- Fe2Y3Ge7 (P2/m, No. 10), Sb replacing Ge (Sb_Ge) (site 4 of 4), 1-in-14 replacement: PET-OMAD-S (machine-learned potential) ΔE_sub 0.54 eV
- GaAu2Zr, (110) surface slab, ~9 Å thick: GGA-PBEsol unit-cell parameter a 4.649 angstrom, unit-cell parameter b 6.574 angstrom, average distance from each atom to its closest neighbor 2.784 angstrom, thickness d from the bottommost to the topmost atom 7.503 angstrom
- BiSn4AsP (P2_1/m, No. 11): PBEsol+D3(BJ) (remark: doubtful: it includes the strain energy of another functional's geometry) enthalpy of mixing ΔH_mix from the R-3m end members Sn4BiP2 and Sn4BiAs2 2.649 meV/atom
- In8PAs7 (Pmm2, No. 25): r2SCAN+rVV10 computed largest energy gap near the Fermi level 0.232 eV, computed HOMO-LUMO gap 0.232 eV
- Zn5YMg7 (Cm, No. 8), neutral Mg vacancy (V_Mg) (next to 6 Mg, 2 Y and 4 Zn), 26-atom supercell: rev-vdW-DF2 electronic density of states near the Fermi level (within about 0.4 eV) 0.386 states/eV per atom
- AlCu3Ca2 (P6_3/mmc, No. 194): PET-MAD-S 1.6 (machine-learned potential) bulk modulus K 58 GPa
- Sn4Pd2Ir(10-11) surface (R-3m, No. 166), 10.8 Å slab: r2SCAN+SOC electronic density of states near the Fermi level (within about 0.2 eV) 0.485 states/eV per atom
- Ta3C2 (R-3m), Zr substituting for Ta (6-fold site), 1 in 21: PET-OMat-S (machine-learned potential) ΔE_sub -0.48 eV
- Mo3WS4Se4 (P-6m2, No. 187): r2SCAN+D3(BJ) computed largest energy gap near the Fermi level 0.741 eV, computed HOMO-LUMO gap 0.741 eV
- Ga2ZrHf(110) surface (I4_1md, No. 109), 4.1 Å slab: GGA-PBEsol surface energy 1.88 J/m2
- Al2Nb3C(001) surface (P4_132, No. 213), 3.5 Å slab: DFT-LDA computed band gap 0.00 eV
- SnNiRhLaAs(100) surface (P4/nmm, No. 129), 4.3 Å slab: HSEsol electronic density of states near the Fermi level (within about 0.2 eV) 0.533 states/eV per atom
- Sc2Sr2BaO6 (I4/mmm, No. 139), neutral Sc antisite on the Sr site (Sc_Sr), 33-atom supercell, elemental reference states: GGA-PBEsol ΔEf 0.72 eV
- HgCd2Te3(010) surface (Cc, No. 9), 6.9 Å slab: HISS computed min. direct gap 2.229 eV
- MoY3O6 (R-3, No. 148), vanadium replacing Mo (site 2 of 2), 1-in-4 replacement: r²SCAN unit-cell parameter a 9.435 angstrom, unit cell dimension c 10.90 angstrom, ⟨d⟩ from the doped site to its 6 NNs 2.081 angstrom, volume change per atom -0.899 %
- LaSe2(100) surface (Immm, No. 71), 6.4 Å slab: SCAN (remark: doubtful) vacuum work function 4.21 eV
- WTi4(001) surface (P2_1/m, No. 11), 20.7 Å slab: HSE12s (remark: doubtful: it includes the strain energy of another functional's geometry) surface energy 2.25 J/m2
- NiAs-type CoS(10-10) surface (P6_3/mmc, No. 194), 5.7 Å slab: rev-vdW-DF2 (remark: doubtful: it includes the strain energy of another functional's geometry) surface energy 0.71 J/m2
- VTa8(100) surface (I4/mmm, No. 139), 9.7 Å slab: r²SCAN electronic density of states near the Fermi level (within about 0.2 eV) 0.823 states/eV per atom
- Cu3AsS4 (P-43m, No. 215), Pd replacing Cu (Pd_Cu), 16.7% Pd doping: HISS electronic density of states near the Fermi level (within about 0.4 eV) 0.156 states/eV per atom
- GaV2C (P6_3/mmc, No. 194), Bi replacing Ga (Bi_Ga), 1-in-8 replacement: r²SCAN unit-cell parameter a 2.951 angstrom, unit cell dimension c 12.79 angstrom, ⟨d⟩ from the doped site to its 12 NNs 2.859 angstrom, volume change per atom 2.397 %
- Pt2MnSc (P4/mmm, No. 123), neutral Sc vacancy (V_Sc), 32-atom supercell: r²SCAN electronic density of states near the Fermi level (within about 0.4 eV) 0.296 states/eV per atom, near-EF spin polarization -56.85 %, total spin magnetic moment of the cell 33.9 Bohr magnetons, largest single-site spin moment (m_max) 4.162 Bohr magnetons
- TbCo2B2 (I4/mmm), (100) surface, 3.5 Å film: LDA+U (remark: not the ground state) electronic density of states near the Fermi level (within about 0.2 eV) 1.110 states/eV per atom, near-EF spin polarization -34.73 %, largest single-site spin moment (m_max) 5.957 Bohr magnetons
- Ti4HfN5 (I4/mmm, No. 139): HSE electronic density of states near the Fermi level (within about 0.2 eV) 0.334 states/eV per atom